Calculated properties

Q: What does isotropic Eliashberg theory in PBEsol give for Zr2AgH2 (I4/mmm)?
A: The superconducting temperature by isotropic Eliashberg theory is 2.9 K.

Q: What does isotropic Eliashberg theory in r2SCAN give for molybdenum dihydride (MoH2) (Fm-3m)?
A: The superconducting temperature by isotropic Eliashberg theory is 11.7 K.